Within DFT (r2SCAN), Cu2LaMg2 (space group #139) is found to have a density of states within about 0.2 eV of the Fermi level of 0.628 states/eV per atom.
AsSeZr (space group #71) was studied in DFT (r2SCAN), where its density of states within about 0.2 eV of the Fermi level equals 0.165 states/eV per atom.
Within hybrid DFT (HSE06), Ti2N2Se (space group P-3m1) (on the lattice of Zr2N2Se) is found to have a density of states within about 0.2 eV of the Fermi level of 0.143 states/eV per atom.
barium plumbate (BaPbO3) (space group #160) was studied in DFT (r2SCAN), where its density of states within about 0.2 eV of the Fermi level equals 0.204 states/eV per atom.
Within HISS, Al6NbTi (space group #12) is found to have a density of states within about 0.2 eV of the Fermi level of 0.249 states/eV per atom.
BaSbSi (space group #187) was studied in SCAN, where its density of states within about 0.2 eV of the Fermi level equals 0.463 states/eV per atom and its mean Fermi velocity equals 6.887 10⁵ m/s.
Within DFT (LDA), Mo2NiRu (space group #123) is found to have a density of states within about 0.2 eV of the Fermi level of 0.647 states/eV per atom and a mean Fermi velocity of 4.995 10⁵ m/s.
Pb2Ru (space group #140) (pressure: 6 GPa) was studied in hybrid DFT (HSE06), where its density of states within about 0.2 eV of the Fermi level equals 0.499 states/eV per atom.